Calculated properties

formula, method, remark, adsorption energy from the free atom (negative if bound) [eV]
Y adatom on Au(111), RPBE, the same calculation in r2SCAN+rVV10 missed its lab check on metal adatoms, -4.134
a single W adatom on Pt(111) under 1.5% of biaxial compression, RPBE, the same calculation in r2SCAN+rVV10 missed its lab check on metal adatoms, -5.568
a single Zr adatom on Al(110), RPBE, "the same calculation in r2SCAN+rVV10 missed its lab check on metal adatoms; the adatom is metastable, as it's lower once it enters or rearranges the surface", -5.129
a single W adatom on Mo(110) with Cu in a quarter of its top layer, r²SCAN+rVV10, this method missed its lab check on metal adatoms; the added element's arrangement is assumed, -6.344
"Co/β-Si₃N₄(0001) (single adatom, clean surface)", r²SCAN+rVV10, "this method missed its lab check on metal adatoms; the adatom is metastable, as it's lower once it enters or rearranges the surface; the surface is metastable, as it has a lower form", -4.592
single Si adatom on clean α-Al₂O₃(0001), r²SCAN+rVV10, not checked against measurements, -2.462
single Co adatom on Ta(110) with 0.25 ML Cr substituted into the top layer, RPBE, the same calculation in r2SCAN+rVV10 missed its lab check on metal adatoms; functionals disagree on its spin; the added element's arrangement is assumed, -4.431
Nb adatom on Ni(100), RPBE, the same calculation in r2SCAN+rVV10 missed its lab check on metal adatoms, -5.634
a single Ta adatom on Rh(111) under 1.5% of biaxial compression, RPBE, the same calculation in r2SCAN+rVV10 missed its lab check on metal adatoms, -7.149
Cl monomer on bare InP(110), HSE06+D3(BJ)//r²SCAN+rVV10, not checked against measurements, -2.460
"isolated Al adatom on the clean, W-terminated WC(0001) surface", rev-vdW-DF2, the same calculation in r2SCAN+rVV10 missed its lab check on metal adatoms, -3.194
a single Co adatom on two layers of pseudomorphic Cu on Ir(111), r²SCAN+rVV10, this method missed its lab check on metal adatoms; the added element's arrangement is assumed, -3.186